At the HSE06 on r2SCAN+rVV10 geometries level, strontium-doped tetragonal Hf0.5Zr0.5O2 (space group P42/nmc) with Sr on 6.25% of its cation sites and compensating vacancies on 3.12% of its O sites (clamped to the polar phase's (111) plane at -2% biaxial strain, in its own lowest orientation, one quasi-random Hf15Zr15Sr2O62 cell) (remark: not checked against measurements; the tetragonal cell is distorted, and is tetragonal only on average) shows a highest occupied level relative to that of the polar Pca2_1 film, aligned at the anions of 0.07 eV and a conduction-band offset relative to the polar Pca21 film (anion-aligned) of 0.21 eV.

At the HSE06 on r2SCAN+rVV10 geometries level, beryllium-doped HfO2, antipolar orthorhombic phase (Pbca), 3.12% of cation sites doped, 1.56% of oxygen sites vacant as compensation (clamped to the polar phase's (111) plane at 0% biaxial strain, in its own lowest orientation, one quasi-random Hf31BeO63 cell) (remark: not checked against measurements) shows a highest occupied level relative to that of the polar Pca2_1 film, aligned at the anions of -0.04 eV and a conduction-band offset relative to the polar Pca21 film (anion-aligned) of -0.13 eV.